Simulation summary

At the r2SCAN+rVV10//rev-vdW-DF2 level, the reaction Ru(Me-amd)2(CO)2* → Ru(Me-amd)(CO)2* + Me-amd* on Ru(10-11) (Me-amd: N,N'-dimethylacetamidinate) (remark: the same calculation in rev-vdW-DF2 missed its lab check; a lower path, on which other bonds change too, may exist) shows an intrinsic activation energy of the surface step, from the adsorbed reactant of 0.21 eV and an apparent activation barrier, referenced to the gas-phase reactant of -5.95 eV. According to rev-vdW-DF2, the surface reaction CH2C_ads → CH2_ads + C_ads at the Al/Sc-terminated (111) surface of Al3Sc (remark: this method missed its lab check) has an intrinsic activation energy of the surface step, from the adsorbed reactant of 1.68 eV.